First-principles data

## gas-phase reaction ScCl3(CO) → ScCl3 + CO
ωB97M(2)//PBE0-D3(BJ) results
remark: not checked against measurements
BDE_298: 67.9 kJ/mol

## gas-phase reaction Hf(NMe2)4(OH2) → Hf(NMe2)4 + H2O
CCSD(T)//PBE0-D3(BJ) results
remark: not checked against measurements; a species has a lower, rearranged form
BDE_298: 30.1 kJ/mol

## gas-phase reaction SnH3Me → SnH3 + Me
CCSD(T)//PBE0-D3(BJ) results
BDE_298: 288.1 kJ/mol

## gas-phase reaction Zr(allyl)Cl3 → ZrCl3 + allyl
PBE0-D3(BJ) results
remark: not checked against measurements
BDE_298: 258.3 kJ/mol
entropy of reaction at 298 K and 1 bar: 169 J/(mol K)